DFT results

Task: estimate the PET-MAD-S 1.6 (machine-learned potential) result for Ge3Se4Sn2Te (Cm).
Answer: average volume per atom 26.6 Å^3/atom